{"formula": "monoclinic P2Se", "sg": "P21/m", "xc": "r2SCAN+rVV10", "remark": "without LO-TO splitting", "top zone-centre optical mode [cm-1]": 459}